## RhPd6Pt12 (space group R-3)
DFT (r2SCAN) results
⟨V_Bader⟩(Rh): 14.0 Å3
⟨V_Bader⟩(Pd): 14.1 Å3
⟨V_Bader⟩(Pt): 15.7 Å3

## Be3Al2Si6O18 (space group P6/mcc)
DFT (r2SCAN) results
⟨V_Bader⟩(Be): 1.5 Å3
⟨V_Bader⟩(Al): 3.2 Å3
⟨V_Bader⟩(Si): 2.7 Å3
⟨V_Bader⟩(O): 15.6 Å3

## BiScS2 (space group R-3m)
DFT (r2SCAN) results
⟨V_Bader⟩(Bi): 33.6 Å3
⟨V_Bader⟩(Sc): 9.8 Å3
⟨V_Bader⟩(S): 27.7 Å3

## Sr2NiRh3As4 (space group P-4m2)
DFT (r2SCAN) results
⟨V_Bader⟩(Sr): 17.4 Å3
⟨V_Bader⟩(Ni): 14.6 Å3
⟨V_Bader⟩(Rh): 19.4 Å3
⟨V_Bader⟩(As): 19.6 Å3

## AgPdMoO5 (space group C2/c)
DFT (r2SCAN) results
⟨V_Bader⟩(Ag): 19.6 Å3
⟨V_Bader⟩(Pd): 17.7 Å3
⟨V_Bader⟩(Mo): 11.3 Å3
⟨V_Bader⟩(O): 14.9 Å3

## Ca6La2Mn7CrO24 (space group P-1)
r2SCAN+U results
⟨V_Bader⟩(Ca): 11.2 Å3
⟨V_Bader⟩(La): 16.1 Å3
⟨V_Bader⟩(Mn): 6.6 Å3
⟨V_Bader⟩(Cr): 7.4 Å3
⟨V_Bader⟩(O): 11.6 Å3

## Ba2ZnZrSe5 (space group Cmc21)
r2SCAN+rVV10 results
⟨V_Bader⟩(Ba): 26.4 Å3
⟨V_Bader⟩(Zn): 14.7 Å3
⟨V_Bader⟩(Zr): 13.9 Å3
⟨V_Bader⟩(Se): 33.7 Å3

## ScHf5N3 (space group C2/m)
DFT (r2SCAN) results
⟨V_Bader⟩(Sc): 10.8 Å3
⟨V_Bader⟩(Hf): 18.1 Å3
⟨V_Bader⟩(N): 12.3 Å3

## PtInSb (space group P4/nmm)
DFT (r2SCAN) results
⟨V_Bader⟩(Pt): 24.5 Å3
⟨V_Bader⟩(In): 20.1 Å3
⟨V_Bader⟩(Sb): 23.6 Å3

## ZnO (space group P3m1)
DFT (r2SCAN) results
⟨V_Bader⟩(Zn): 10.5 Å3
⟨V_Bader⟩(O): 13.1 Å3

## La2Rh3IrGa4 (space group P-4m2)
DFT (r2SCAN) results
⟨V_Bader⟩(La): 21.0 Å3
⟨V_Bader⟩(Rh): 21.6 Å3
⟨V_Bader⟩(Ir): 22.3 Å3
⟨V_Bader⟩(Ga): 14.8 Å3

## C36H34N2NiO6 (space group P-1)
r2SCAN+rVV10 results
⟨V_Bader⟩(N): 11.3 Å3
⟨V_Bader⟩(H): 6.5 Å3
⟨V_Bader⟩(Ni): 9.9 Å3
⟨V_Bader⟩(C): 10.3 Å3
⟨V_Bader⟩(O): 15.7 Å3

## Mg2In (space group P-1)
DFT (r2SCAN) results
⟨V_Bader⟩(Mg): 10.0 Å3
⟨V_Bader⟩(In): 47.4 Å3

## ZrRuGa (space group P-62m)
DFT (r2SCAN) results
⟨V_Bader⟩(Zr): 13.7 Å3
⟨V_Bader⟩(Ru): 21.0 Å3
⟨V_Bader⟩(Ga): 15.7 Å3

## Ba2Ag12Sb7 (space group P-3)
DFT (r2SCAN) results
⟨V_Bader⟩(Ba): 27.6 Å3
⟨V_Bader⟩(Ag): 20.7 Å3
⟨V_Bader⟩(Sb): 28.4 Å3

## Fr5KBr6 (space group C2/m)
r2SCAN+rVV10 results
⟨V_Bader⟩(Fr): 45.9 Å3
⟨V_Bader⟩(K): 23.9 Å3
⟨V_Bader⟩(Br): 48.6 Å3

## Mn2Pt9Cu (space group P4/mmm)
DFT (r2SCAN) results
⟨V_Bader⟩(Mn): 9.5 Å3
⟨V_Bader⟩(Pt): 16.5 Å3
⟨V_Bader⟩(Cu): 10.0 Å3

## VSi (space group P213)
DFT (r2SCAN) results
⟨V_Bader⟩(V): 10.3 Å3
⟨V_Bader⟩(Si): 15.8 Å3

## FrSbCl6 (space group C2/c)
r2SCAN+rVV10 results
⟨V_Bader⟩(Fr): 40.5 Å3
⟨V_Bader⟩(Sb): 12.2 Å3
⟨V_Bader⟩(Cl): 30.9 Å3

## Cs3ZnCl5 (space group I4/mcm)
r2SCAN+rVV10 results
⟨V_Bader⟩(Cs): 37.4 Å3
⟨V_Bader⟩(Zn): 12.3 Å3
⟨V_Bader⟩(Cl): 34.6 Å3

## As8Se3 (space group R-3m)
r2SCAN+rVV10 results
⟨V_Bader⟩(As): 21.5 Å3
⟨V_Bader⟩(Se): 25.8 Å3

## Na3La2YSe6 (space group C2/m)
r2SCAN+rVV10 results
⟨V_Bader⟩(Na): 9.8 Å3
⟨V_Bader⟩(La): 21.7 Å3
⟨V_Bader⟩(Y): 15.5 Å3
⟨V_Bader⟩(Se): 39.5 Å3

## Sr6Bi2PN (space group P21/c)
r2SCAN+rVV10 results
⟨V_Bader⟩(Sr): 21.9 Å3
⟨V_Bader⟩(Bi): 65.3 Å3
⟨V_Bader⟩(P): 39.3 Å3
⟨V_Bader⟩(N): 22.6 Å3

## Ta6Al7 (space group R-3m)
DFT (r2SCAN) results
⟨V_Bader⟩(Ta): 18.5 Å3
⟨V_Bader⟩(Al): 14.0 Å3

## AgTa3S6 (space group P63/mcm)
DFT (r2SCAN) results
⟨V_Bader⟩(Ag): 18.7 Å3
⟨V_Bader⟩(Ta): 12.9 Å3
⟨V_Bader⟩(S): 23.5 Å3

## CuAlBr4 (space group P-42c)
r2SCAN+rVV10 results
⟨V_Bader⟩(Cu): 15.7 Å3
⟨V_Bader⟩(Al): 5.4 Å3
⟨V_Bader⟩(Br): 36.4 Å3

## LaPd3P (space group Aea2)
DFT (r2SCAN) results
⟨V_Bader⟩(La): 20.8 Å3
⟨V_Bader⟩(Pd): 19.3 Å3
⟨V_Bader⟩(P): 14.9 Å3

## BaMg2Zn3 (space group Cmcm)
DFT (r2SCAN) results
⟨V_Bader⟩(Ba): 30.3 Å3
⟨V_Bader⟩(Mg): 8.3 Å3
⟨V_Bader⟩(Zn): 31.8 Å3

## SiOF2 (space group Pnna)
r2SCAN+rVV10 results
⟨V_Bader⟩(Si): 2.7 Å3
⟨V_Bader⟩(O): 18.8 Å3
⟨V_Bader⟩(F): 17.4 Å3

## HfTi3C2As2 (space group P3m1)
DFT (r2SCAN) results
⟨V_Bader⟩(Hf): 12.3 Å3
⟨V_Bader⟩(Ti): 9.1 Å3
⟨V_Bader⟩(C): 14.2 Å3
⟨V_Bader⟩(As): 21.7 Å3

## Zr6ZnSn2 (space group P-62m)
DFT (r2SCAN) results
⟨V_Bader⟩(Zr): 19.0 Å3
⟨V_Bader⟩(Zn): 23.2 Å3
⟨V_Bader⟩(Sn): 31.2 Å3

## Mg2Au3Zn5 (space group Cmc21)
DFT (r2SCAN) results
⟨V_Bader⟩(Mg): 6.1 Å3
⟨V_Bader⟩(Au): 27.0 Å3
⟨V_Bader⟩(Zn): 15.0 Å3